We ran DFT (LDA) on GaAlO$_3$ (R32, No. 155) and found that its effective mass of electrons is 0.34 m0.
We ran PBEsol+D3(BJ) on Mg2InAl3O8 (Cm) and found that its effective mass of electrons is 0.34 m0.